First-principles data

B occupying one C site near the interface between (11$\bar{2}$0)-oriented 4H-SiC and its SiO$_2$ overlayer (2.2 Å into the 4H-SiC from interface 1) was studied in r2SCAN meta-GGA (remark: one site in one model; includes a wider rearrangement of the stack; the same calculation in HSE06 missed its lab check), where its Fermi level above the 4H-SiC VBM at which charge states +1 and -1 have equal formation energy equals 0.75 eV.